## gaseous Ir(iPr-amd), name: (N,N'-diisopropylacetamidinato)iridium
G0W0@ωB97X-D3(BJ)//ωB97X-D3(BJ) results
remark: not checked against measurements
negative of the energy of occupied level 1 relative to vacuum, counted from the highest, degenerate levels grouped: 5.9 eV
negative of the energy of occupied level 2 relative to vacuum, counted from the highest, degenerate levels grouped: 6.0 eV
negative of the energy of occupied level 3 relative to vacuum, counted from the highest, degenerate levels grouped: 6.5 eV
negative of the energy of occupied level 4 relative to vacuum, counted from the highest, degenerate levels grouped: 7.5 eV
negative of the energy of occupied level 5 relative to vacuum, counted from the highest, degenerate levels grouped: 8.5 eV
negative of the energy of occupied level 6 relative to vacuum, counted from the highest, degenerate levels grouped: 11.0 eV

## ZrO2:Ga (Pca2₁, 6.25% cation-site substitution, 1.56% of O sites vacant for charge balance), ε_xx = ε_yy = +1% referred to the polar phase's (001) plane, this phase's own lowest-energy orientation, one SQS realization, Zr30Ga2O63
r2SCAN+rVV10 results
mean net Bader charge of Ga: 2.00 e
mean net Bader charge of Zr: 2.69 e
mean net Bader charge of O: -1.34 e

## HfO2:Gd (Pca2₁, 6.25% cation-site substitution, 1.56% of O sites vacant for charge balance), (001) thin film, -3% epitaxial strain, one Hf30Gd2O63 SQS supercell, lowest unconstrained path found for ferroelectric switching of 32 f.u.
HSE06 on r2SCAN+rVV10 geometries results
remark: 4f levels left out
theoretical bandgap (at the transition state): 5.0 eV

## α-phase Al2O3(0001) surface after hydroxylation, with an areal density of bridging OH of 15.3 nm⁻², reaction O-AlEt2* + H2O2 → O-AlEt(OEt)* + H2O (oxidant's insertion; following O-H* + AlEt3 → O-AlEt2* + C2H6; the grafted Al is bonded to one O and one OH of the surface), periodic surface cell, 1.37 nm²
ωB97M-V//r2SCAN+rVV10 results
remark: not checked against measurements
activation barrier from the adsorbed state: 0.76 eV
E_TS relative to separated reactants: -0.02 eV
E_a,rev (from adsorbed products): 4.91 eV
overall reaction barrier, maximum energy rise from any state to a subsequent state, including product desorption: 0.76 eV

## bare (110)-oriented RuAl surface, ordered monolayer of the carboxylic acid C7H6O2 (R-COOH → RCOO* + ½ H2, R = phenyl), 3.99 molecules per square nanometre, with 2 in the computational cell
optB88-vdW on rev-vdW-DF2 geometries results
remark: not checked against measurements; r2SCAN+rVV10's magnetism here may be an artefact
energy change per molecule on reaction of the gas with the uncoated surface (negative if energy is released): -1.87 eV

## α-quartz SiO2(10-10) with 7.6 vicinal silanols per nm², etch step (*O)3Si(OH) + HF(g) + HF(g) → (*O)2SiF(OH) + *OH + HF(g) (HF breaking the Si-O back bond, with a second HF as the proton's relay), 1.31 nm² cell
rev-vdW-DF2//r2SCAN+rVV10 results
remark: not checked against measurements
E(slab with both reactants co-adsorbed) − E(slab) − ΣE(isolated molecules): -1.10 eV
energy of the separated products relative to the separated reactants: 1.46 eV
ΔE_rxn (separated reactants → separated products, best site found): -0.36 eV
relative energy of the adsorbed product state (separated reactants = 0): 0.70 eV

## gaseous Ir(hfac)(C2H4)2, name: bis(ethylene)(hexafluoroacetylacetonato)iridium
G0W0@ωB97X-D3(BJ)//ωB97X-D3(BJ) results
remark: not checked against measurements
negative of the energy of occupied level 19 relative to vacuum, counted from the highest, degenerate levels grouped: 15.8 eV
negative of the energy of occupied level 20 relative to vacuum, counted from the highest, degenerate levels grouped: 16.1 eV
negative of the energy of occupied level 21 relative to vacuum, counted from the highest, degenerate levels grouped: 16.1 eV
negative of the energy of occupied level 22 relative to vacuum, counted from the highest, degenerate levels grouped: 16.6 eV
negative of the energy of occupied level 23 relative to vacuum, counted from the highest, degenerate levels grouped: 16.9 eV
negative of the energy of occupied level 24 relative to vacuum, counted from the highest, degenerate levels grouped: 16.9 eV

## amorphous In-Ga oxide (In:Ga = 1:1), In atom (with a share of the trapped electrons; neighbours O at 2.12, 2.14, 2.20 and 2.25 Å; H at 1.80 Å; nearest metal In at 3.10 Å; 1.8 Å from the defect) at an O vacancy with one H 2.6 Å away (charge -1; as H on metal; the missing O was bonded to 2 In and 1 Ga; the metals nearest to the vacant site are Ga at 1.6 Å, In at 1.9 Å, In at 2.0 Å, Ga at 3.6 Å and In at 3.7 Å)
LAK ΔSCF on r2SCAN geometries results
remark: not checked against measurements; a learned potential made the glass; metals trap two of the electrons, and in HSE06 such forms are almost never as stable as charge +1; without the cell's charged background, about 0.2 eV higher per unit of positive charge
core-electron binding energy shift ΔCEBE of In 3d from the In mean in the defect-free film: -0.59 eV

## monoclinic HfO2(010) between Mo(110) electrodes with 5.6 more O per nm², O atom (bonded to 2 Hf at 2.02 to 2.06 Å and 1 Mg at 2.06 Å; bonded to the added Mg; 4.5 Å into the monoclinic HfO2(010) from the electrode's outer plane) at Mg on Hf's site (3.2 Å into the monoclinic HfO2(010) from the electrode's outer plane) in a stack
LAK ΔSCF on r2SCAN geometries results
remark: atoms' shifts narrowly missed their lab check; one small model of the interface; the oxide's binding energies are probably too high
Fermi-level-referenced O 1s binding energy (calibrated with one measured line): 530.27 eV

## amorphous Ga-Zn oxide (Ga:Zn = 5:1), Ga atom (neighbours O at 1.86, 1.87, 1.89 and 1.94 Å; nearest metal Ga at 2.86 Å; 1.79 Å from the defect) at an O vacancy with one H 2.9 Å away (charge 0; as H on metal; the missing O was bonded to 3 Ga; the metals nearest to the vacant site are Ga at 1.7 Å, Ga at 1.8 Å, Ga at 2.2 Å, Ga at 3.4 Å and Ga at 3.4 Å)
HSE06 on r2SCAN geometries results
remark: not checked against measurements; a learned potential made the glass; this method's Ga and In couplings were 30 to 70% too small in two measured radicals; the isotropic part lacks core polarization; this form is never the stable one in HSE06
Fermi contact term of the ⁶⁹Ga nucleus: 252 MHz
principal value of A(⁶⁹Ga) with the smallest magnitude: 221 MHz
intermediate-magnitude principal value of the ⁶⁹Ga hyperfine tensor: 227 MHz
⁶⁹Ga HFC tensor principal value of greatest magnitude: 310 MHz

## initially bare amorphous InGaZnO4, then modified (added HCl: 6.0 per nm²), recoil ejection of H2O from the surface, kick along the outward normal to the group H2O as a whole, which has 1 O-Ga bond to the surface and whose O lies 1.87 Å below the highest atom, 1.16 nm² cell at 0 K
DFT (r2SCAN) results
remark: not checked against measurements; a learned potential made the glass
E_removal (neutral H2O to infinite separation, unrelaxed): 2.74 eV

## sublimation In2(C7H16NO2)2(Me)4(s) → In2(C7H16NO2)2(Me)4(g) (C7H16NO2 has SMILES COCCNCC(C)(C)[O-]), molecular solid, space group: P-1, formula units per primitive cell: 2, packing: hypothetical, from the Al analog
r2SCAN+rVV10//rev-vdW-DF2 results
remark: the same calculation in rev-vdW-DF2 missed its lab check on differences between like compounds
E_sub (no ZPE or thermal corrections): 157.3 kJ/mol
ΔH_subl at 298 K (est., static energy less 2RT): 152.3 kJ/mol

## pristine p(2×2)-reconstructed Ge(100) with buckled dimers, C atom (in CH3; bonded to 3 H, and to Ge of the surface) of reacted Pt(MeCp)Me3 (split into C8H13Pt (on Ge) and CH3 (on Ge)), adsorption density 0.78 nm⁻²
PBEsol ΔSCF on r2SCAN+rVV10 geometries results
remark: not checked against measurements; other products may be lower
core-level C 1s binding-energy shift (relative to C bonded to 3 H and Pt in gaseous Pt(MeCp)Me3): -0.95 eV

## orthorhombic Ni2Si in Pnma, No. 62, isolated [010] nanowire with a diameter of 1.05 nm, made, 30-atom Ni20Si10 repeat unit
RPBE on rescaled r2SCAN geometries results
remark: functionals differ widely on its moments; its moments gain little, and may vanish with more k-points
largest atomic moment, m_max: 0.00 μB

## 4H-SiC in P63mc, No. 186, (B_Si–Be_Si) defect complex, 4H polytype, charge 0, spin 1/2, on the hexagonal site of Si and the hexagonal site of Si, about C1 symmetry, nucleus: B with 4 C at 1.60 to 1.91 Å, part of the defect, 3.54 Å from the atom with the most spin
r2SCAN on HSE06 geometries results
remark: the cell is far too small for this state; in a test radical the isotropic part was over 25% off the all-electron value
isotropic ¹¹B hyperfine coupling constant: -3.41 MHz
dipolar hyperfine coupling T of ¹¹B (A∥ = a_iso + 2T): 0.53 MHz

## Si3H8* → SiH3SiH2* + SiH3* over RhSi(011) in the MnP structure type (b < a < c), Si-terminated, carrying 12.6 Si/nm², cell cross-section 1.58 nm^2
harmonic transition-state theory on r2SCAN+rVV10//rev-vdW-DF2 results
remark: the same calculation in rev-vdW-DF2 missed its lab check on clean surfaces' barriers; the search may have missed a lower arrangement of the layer
log10 k_fwd (s⁻¹) at 200 °C: 5.1
log10 k_fwd (s⁻¹) at 300 °C: 6.3
log10 k_fwd (s⁻¹) at 400 °C: 7.1
base-10 logarithm of the per-site reverse rate constant in s⁻¹ at 300 °C and unit coverages: -4.3
log10 of the reaction probability per incident gas molecule at 300 °C: -5.6

## rock-salt PbSe, Li_Pb defect
DD-RSH-CAM results
r_min(Li–Se), charge state q = -1: 2.93 Å
off-center displacement of Li (charge state -1): 0.05 Å

## clean (111) surface of aluminum, C atom (in C4H10Ga; bonded to 3 H and C; one of 2 alike) of reacted GaEt3 (split into C4H10Ga (on Al) and C2H5 (on Al)), adsorption density 0.91 nm⁻²
RPBE ΔSCF on r2SCAN+rVV10 geometries results
remark: not checked against measurements; other products may be lower
C 1s CLS (reference: C bonded to 3 H and C in gas-phase Et3Ga, work function φ of the adsorbate-free surface added): -1.55 eV

## zinc-blende GaP in F-43m, Cd on Ga's site next to O on P's site, in its lowest form at each charge
DD-r2SCAN results
remark: not checked against measurements
lowest principal elastic dipole moment at charge 0 (positive sign: defect expands the lattice): -5.8 eV
median of the three elastic dipole tensor eigenvalues for the defect with charge 0 (positive when the crystal tends to expand): -5.8 eV
largest eigenvalue of the defect force-dipole tensor at charge 0 (positive when the defect expands the lattice): -3.1 eV

## Cu in Fm-3m, No. 225, ordered alloy formed by replacing 1 out of every 16 Cu atoms with Pd, neutral Cu15Pd cell of space group Im-3m, uniaxial tension along [110], other stress components relaxed
DFT (r2SCAN) results
transverse strain along [001] at 10% tensile strain: -9.9 %

## cubic Y2O3 in Ia-3, No. 206, Ge_Y defect, on Y bonded to 6 O at 2.28 Å on average, magnetization 1 μB per cell at charge -2 and 0 μB per cell at charge -3
DD-r2SCAN + one-dimensional multiphonon theory with HSE06 coupling results
remark: such values missed their lab check badly, and real capture can be far faster
electron capture cross-section σ_n at room temperature via direct multiphonon emission, defect charge q = -2 before capture: 9.8e-20 cm²

## W_6 cluster on graphene, most stable horizontal arrangement
r2SCAN+rVV10 results
shortest intracluster W–W distance: 2.26 Å
d_min(C_surf): 2.14 Å
overall charge state of the cluster from Bader charge analysis: 2.27 e
net Hirshfeld spin moment of the cluster: 2.6 μB
adhesion energy of the cluster to the support, without cluster relaxation energy (positive = attractive): 3.44 eV

## the aqueous cleavage of the Sn-N bond of SnF3-NHSn(OH)3 (a cluster model of the oxidised surface of a nitride of Sn) by HCl, 3 further explicit waters, etchant at 1 mol/L, its parts already together, a path on which the metal first binds the new group
r2SCAN-D4/SMD//B3LYP-D4 results
remark: this method missed its lab check; rough, as its top isn't a saddle; the metal has fewer neighbors than in many solids, so may react far more easily than its film; the metal may hold too few waters; ωB97M-V's barriers on metals are below measured ones; forms with a further bridge, which can be much lower, were left out
Gibbs free energy of activation ΔG‡ at 25 °C for the greatest climb from the reactants or any previously reached minimum: 98.8 kJ/mol
log10 of the reaction rate per bond in 1/s from the Eyring equation at 25 °C with the preassociated etchant complex at 1 M: -4.5

## Si0.5Ge0.5(100)-(2×1):Cl with one Cl per dimer atom, O atom (in C4H10AlO; bonded to C and Al) of reacted AlMe2(OiPr) (split into C4H10AlClO (with Cl from the slab, with no bond to the surface) and CH3 (on Ge)), adsorption density 0.82 nm⁻²
PBEsol ΔSCF on r2SCAN+rVV10 geometries results
remark: its lab check passed, but had no case like this; one random arrangement of the alloy; other products may be lower
O 1s BE (vs. E_vac of the adsorbate-free surface, one-point calibration to experiment): 536.40 eV

## CH3CH* dissociating to CH3C* + H* on Al/Cu-terminated θ-CuAl2(101)
rev-vdW-DF2 results
remark: this method missed its lab check
forward barrier E_a,fwd, referenced to the adsorbed reactant: 1.15 eV

## amorphous In-Zn mixed oxide with a molar In-to-Zn ratio of 1:5, O atom (bonded to 4 Zn; 3.10 Å from the defect) at an O vacancy holding two H (charge +2; as one H on metal and a hydroxyl; the missing O was bonded to 4 Zn; nearest metals Zn at 1.7 Å, Zn at 2.0 Å, Zn at 2.2 Å, Zn at 2.6 Å and In at 3.1 Å)
LAK on r2SCAN geometries results
remark: such values missed their lab check; a learned potential made the glass; includes a lasting rearrangement of the glass
C_Q(¹⁷O): 3.05 MHz

## non-crystalline In–Ga–Zn oxide with [In]:[Ga]:[Zn] = 5:1:6, Zn atom (bonded to 4 O; 3.75 Å from the defect) at an O vacancy with one H 2.7 Å away (charge -1; as H on metal; the missing O was bonded to 2 In and 2 Zn; the metals nearest to the vacant site are In at 1.7 Å, Zn at 1.9 Å, In at 2.0 Å, Zn at 2.7 Å and Ga at 3.6 Å)
DFT (r2SCAN) results
remark: such values missed their lab check; a learned potential made the glass; it may ionize in a larger cell; metals trap two of the electrons, and in HSE06 such forms are almost never as stable as charge +1
⁶⁷Zn quadrupolar coupling constant C_Q: 17.0 MHz
electric-field-gradient (EFG) asymmetry η: 0.67

## Y at the Σ3 (111)[1-10] symmetric tilt grain boundary of bcc Mo, solute concentration at the boundary of 1 atom/0.69 nm²
DFT (r2SCAN) results
remark: not checked against measurements
energy change on moving the solute from a substitutional site in bulk Mo to its most stable site on either fracture surface: -3.46 eV

## monoclinic ZrO2(-111) surface, hydroxylated to 2.3 terminal OH nm⁻² and 2.3 bridging OH nm⁻², with 2.3 H2O nm⁻², reaction O-H* + SiH3(NiPr2) → O-SiH3* + HNiPr2 (first ligand exchange), periodic surface cell, 1.33 nm²
r2SCAN+rVV10 results
remark: this method missed its lab check on barriers; other bonds change too; the path ends above the lowest product, and the step's own rise may be far lower
overall reaction barrier, maximum energy rise from any state to a subsequent state, including product desorption: 0.96 eV

## non-crystalline In–Ga–Zn oxide with [In]:[Ga]:[Zn] = 2:1:3, O atom (bonded to 2 In and 2 Zn; 3.13 Å from the defect) at interstitial H (charge +1; as a hydroxyl; nearest metals In at 2.5 Å, In at 2.6 Å, Ga at 2.6 Å, Zn at 2.7 Å and In at 2.7 Å)
HSE06 on r2SCAN geometries results
remark: such values missed their lab check; a learned potential made the glass
C_Q(¹⁷O): 3.27 MHz

## tetragonal W2N in I41/amd, No. 141, diffusion of interstitial Ru
DFT (r2SCAN) results
Bader charge of Ru in the lowest-energy configuration: -0.82 e
Ru magnetic moment in the lowest-energy configuration: 0 μB
ΔV_rel (ground state): 21.9 Å3
shortest Ru–W interatomic distance in the most stable configuration: 2.30 Å
shortest Ru–N interatomic distance in the most stable configuration: 2.58 Å

## wurtzite AlN in P63mc, No. 186, (Be_Al–Hf_Al) defect complex, charge-state-specific ground-state geometry
hybrid DFT (HSE06) results
remark: not checked against measurements
Fermi level above E_V at which the stable charge state changes between 0 and -1, for a hydrostatic volume change of -1.5%: 5.391 eV
Fermi level above E_V at which the stable charge state changes between 0 and -1, for a hydrostatic volume change of +1.5%: 5.316 eV
defect level E(0/-1) − E_v, (001) biaxial strain of -2%: 5.547 eV
defect level E(0/-1) − E_v, (001) biaxial strain of +2%: 5.137 eV
Fermi level above E_V at which the stable charge state changes between 0 and -1, for the lowest-energy defect orientation at -1% strain under uniaxial stress along [100]: 5.388 eV
Fermi level above E_V at which the stable charge state changes between 0 and -1, for the lowest-energy defect orientation at +1% strain under uniaxial stress along [100]: 5.307 eV